{"formula": "theta-aluminum oxide", "case": "oxygen monovacancy (V_O), O site with 3 Al ligands, mean bond length 1.79 Å, net spin moment 0 μB when the charge is 0 and 1 μB when it is -1", "xc": "HSE06 + one-dimensional multiphonon theory", "remark": "such values missed their lab check badly, and real capture can be far faster", "direct non-radiative multiphonon capture cross-section for electrons at 300 K, defect initially in charge state 0 [cm²]": 1.9e-18, "direct non-radiative multiphonon capture cross-section for electrons at 150 K, defect initially in charge state 0 [cm²]": 1.2e-19, "direct non-radiative multiphonon capture cross-section for electrons at 450 K, defect initially in charge state 0 [cm²]": 1.3e-17, "Cn (300 K, direct multiphonon capture, defect charge q = 0 before capture) [cm³/s]": 3.5e-11, "thermal activation energy of σn near 300 K, electron capture at q = 0 [eV]": 0.13}
{"formula": "4H-silicon carbide", "case": "carbon self-interstitial next to a phosphorus-for-carbon substitution (C_i–P_C), hexagonal C site, spin moment 0 μB in charge state +3 and 1 μB in charge state +2, metastable in charge state +2", "xc": "HSE06 + one-dimensional multiphonon theory", "remark": "it has rearranged away from the named sites; the pair isn't bound at some charges; the repulsion is overstated; depends on where the coupling is taken; such values missed their lab check badly, and real capture can be far faster", "direct nonradiative multiphonon hole capture cross section at T = 300 K, initial charge state +2 [cm²]": 1.4e-22, "direct nonradiative multiphonon hole capture cross section at T = 150 K, initial charge state +2 [cm²]": 2.8e-24, "direct nonradiative multiphonon hole capture cross section at T = 450 K, initial charge state +2 [cm²]": 1.4e-21, "direct multiphonon hole capture coefficient at 300 K for the defect in charge state +2 [cm³/s]": 1.3e-15, "activation energy of the hole capture cross section near 300 K for charge state +2 [eV]": 0.15}